| Crystal | Theory | Remark | Static relative permittivity ε_r |
|---|---|---|---|
| amorphous Si49H30N21 (density 2.051 g/cm³) | r2SCAN | a learned potential made the glass | 9.03 |